First-principles data

Within HSE06@PBE, Al2 Ga1 In1 O6 (R3, No. 146) is found to have a computed smallest direct gap of 5.077 eV.
Within DFT-PBEsol, Ca1 O6 Pb1 Ti2 (Pmm2, No. 25) ([010] axis strained uniaxially by -0.75%) is found to have a lattice parameter along the a axis of 3.743 Å, a lattice parameter b of 7.515 Å, a c-axis lattice parameter of 4.516 Å, a theoretical density of 5.738 g/cc, a mean nearest-neighbor separation of 1.957 Å and a shortest O–neighbor distance in the first coordination shell of 1.754 Å.
Hf1 O4 W1 (P2<sub>1</sub>/c, No. 14) ([010] axis strained uniaxially by +1%) was studied in DFT-PBE, where its V/N equals 12.2 Å³/atom.
Within PET-OMat-S (machine-learned potential), B4 W1 Zr1 (P-6m2, No. 187) is found to have a V/N of 10.1 Å³/atom.
A two-dimensional crystal of S4 Sn1 Ti1 (biaxially strained in plane by -2.4%) was studied in PW91, where its electronic density of states near the Fermi level (within about 0.2 eV) equals 0.171 states/eV per atom, its energy relative to the unstrained structure equals 12.02 meV/atom and its avg. in-plane σ<sub>2D</sub> (tension > 0) equals -2.216 N/m.
Measurements on SnO2 (P42/mnm) find a band gap of 3.5 eV (n-type electrode). Within DFT-HSE06, rutile SnO2 (P42/mnm) is found to have a computed energy gap of 2.34 eV.
Within DFT-PBE, HgSnSTe (P4/mmm) (at 1.5 GPa) is found to have an electronic density of states near the Fermi level (within about 0.2 eV) of 0.384 states/eV per atom.
Within DFT-PBEsol, O3 S3 W2 (Cmm2, No. 35) ([010] axis strained uniaxially by +0.5%) is found to have a computed energy gap of 0.00 eV.
Within DFT-PBE, PbSn4S5 (I4/mmm) is found to have a heat of formation of -0.44 eV atom⁻¹.
Within GFN1-xTB (tight binding), Hf1 O8 Ti3 (Cm, No. 8) ((001) biaxial strain, ε = -1.2%) (remark: doubtful) is found to have a m<sub>e</sub>* of 2.70 m_e.
Within PBE+D3(BJ), As1 Bi2 Cl1 Lu2 (P3m1, No. 156) (pressure: 1 GPa) is found to have an electronic density of states near the Fermi level (within about 0.4 eV) of 0.639 states/eV per atom.
In experiments on Cu (Fm-3m), the longitudinal speed of sound is 4.76 km/s (293 K, ultrasonic) and the transverse speed of sound is 2.25 km/s (torsion wave in bar). In experiments on Cu (phase not stated), the Poisson's ratio is 0.34 (298 K, approximate, includes dilute alloys). Within DFT-r2SCAN, hcp Cu is found to have a second-order elastic constant C<sub>13</sub> of 99.99 GPa, a second-order elastic constant C<sub>33</sub> of 285.8 GPa, a second-order elastic constant C<sub>44</sub> of 45.52 GPa, a ν (Hill average) of 0.350, a polycrystalline P-wave velocity of 5.045 km/s and a polycrystalline shear wave velocity of 2.421 km/s.
Within HSE06@PBE, O3 Si1 Zn1 (R32, No. 155) is found to have a computed energy gap of 5.27 eV.
Cu2 In1 O4 Sc1 (C2/m, No. 12) was studied in DFT-PBEsol (remark: doubtful), where its shortest Cu–neighbor distance in the first coordination shell equals 1.817 Å and its longest Cu–neighbour distance in the first coordination sphere equals 1.824 Å.
Within PBE+U, As2 Cr1 Li1 O7 (C2, No. 5) is found to have a total magnetic moment per atom of 0.27 μ_B/atom.
Within DFT-PBE, Mn12 P7 Tm2 (P-6, No. 174) is found to have a lattice parameter along the a axis of 9.256 Å and a c-axis lattice parameter of 3.581 Å.